DFT (r2SCAN) predicts that monoclinic Pb3Pa2Se8 [C2/m, no. 12] has a r²SCAN bandgap excluding SOC of 0.93 eV.